DFT results

HSE06 hybrid DFT gives the (010) surface of monoclinic LaYFe2CGe2 (Cm) (8.0 Å film) a total magnetic moment per atom of 0.59 μ_B/atom. HSE12 predicts that the (110) surface of tetragonal Fe4Pd5 (I4/mmm) (11.3 Å film) (remark: doubtful: the cells may be in different spin or electronic states, so their differences needn't come from the stated change) has a total magnetic moment per atom of 1.69 μ_B/atom. LDA+SOC gives hexagonal CrCo3 (P6_3/mmc) a total magnetic moment per atom of 0.00 μ_B/atom. r2SCAN meta-GGA predicts that hexagonal Ta2VFe3 (P6_3/mmc) (remark: doubtful) has a total magnetic moment per atom of 0.83 μ_B/atom. HSE06 hybrid DFT predicts that the (100) surface of orthorhombic Ti2NbVO8 (Imm2) (9.8 Å film) has a total magnetic moment per atom of 0.17 μ_B/atom. DFT-LDA predicts that a free-standing 2D crystal of monoclinic VSn2S2Se4 (Cm) (1 layer) has a total magnetic moment per atom of 0.06 μ_B/atom. DFT (PBEsol) predicts that the (001) surface of tetragonal MnIr4 (I4/m) (7.6 Å film) (remark: not the ground state) has a total magnetic moment per atom of 0.50 μ_B/atom. BEEF-vdW predicts that a free-standing 2D crystal of monoclinic RuInI6 (C2) (1 layer) has a total magnetic moment per atom of 0.12 μ_B/atom. HSE06 hybrid DFT gives the (100) surface of tetragonal Nb2Fe (I4/mmm) (7.8 Å film) a total magnetic moment per atom of 0.60 μ_B/atom. TM gives a (11-20)-oriented film of ScMoC2 (about 8 Å thick (on the ordered crystal's own axes), with Hf for the outermost Sc) a total magnetic moment per atom of 0.08 μ_B/atom. r2SCAN meta-GGA gives the (11-20) surface of rhombohedral Co5NiCu (R3m) (4.9 Å film) a total magnetic moment per atom of 1.47 μ_B/atom. rMS-RPBEl predicts that ErCuGe (P63mc) has a total magnetic moment per atom of 0.94 μ_B/atom. r2SCAN meta-GGA gives the (010) surface of Mn6Rh5Pd (Cmmm) (12.7 Å film) a total magnetic moment per atom of 2.30 μ_B/atom. r2SCAN meta-GGA predicts that tetragonal Ir4Pt2AlCo5 (I4/mmm) has a total magnetic moment per atom of 1.10 μ_B/atom. DFT (PBEsol) gives rhombohedral Mn3Sb2 (R-3m) a total magnetic moment per atom of 1.20 μ_B/atom. DFT (PBEsol) gives trigonal LaRuSbO6 (P312) a total magnetic moment per atom of 0.22 μ_B/atom.